DFT results

[GGA-PBEsol] Sc₃Rh (Pnma, no. 62), (110)-oriented surface, d_slab = 7.8 Å: surface energy = 1.47 J/m2